Calculated properties

Within MACE-MPA-0 (machine-learned potential), NiRu2Zn (P4/mmm) is found to have a volume per atom of 13.1 Å³ per atom.

orthorhombic germanous oxide (Cmce) was studied in r2SCAN+rVV10 (remark: doubtful: it includes the strain energy of another functional's geometry), where its ΔEf equals -1.02 eV atom⁻¹. Experiment gives GeO (phase not stated) a formation enthalpy of -255.4 kJ/mol (298 K).

Within DFT-PBE, Tl2ZnZrS4 (C2/m) (+2% biaxial strain in the (001) plane) is found to have an electron effective mass of 0.59 m₀.

Within CHGNet 0.3.0 (machine-learned potential), tetragonal WLa2O6 (I-42m) (+2% equibiaxial strain in (001), other strain components zero) is found to have an E_strained − E_unstrained of 8.358 meV atom⁻¹ and a half-trace of the in-plane stress tensor (compression negative) of 3.689 GPa.

monoclinic FeBiSc2O6 (Cm) was studied in DFT-PBE (remark: doubtful: it includes the strain energy of another functional's geometry), where its ΔEf equals -2.28 eV atom⁻¹.

Within AM05, Nb6CN2 (P-3m1) (-3% biaxial strain in the (0001) plane, other dimensions held) (remark: doubtful: the average over energy may be far from the value at the Fermi level itself, and can even change the other way) is found to have an electronic density of states near the Fermi level (within about 0.2 eV) of 0.427 states/eV per atom.

Within DFT-PBE, SnGeSe2 (R-3m) (-1.2% biaxial strain in the (0001) plane) is found to have a perpendicular strain ε⊥ along the (0001) normal of 1.086 %.

cinnabar cadmium(II) telluride (P3121) (keeping the HgTe lattice) was studied in DFT-PBEsol, where its isotropic shear modulus μ (Hill approximation) equals 17.41 GPa, its VRH Young's modulus equals 44.78 GPa, its elastic modulus C11 equals 51.78 GPa, its elastic modulus C12 equals 17.04 GPa, its elastic modulus C13 equals 29.53 GPa and its elastic modulus C33 equals 66.76 GPa. Experimentally, unstrained CdTe (F-43m) has a shear modulus of 14.2 GPa. Experimentally, unstrained CdTe (zincblende, F-43m) has a Young's modulus of 37 GPa.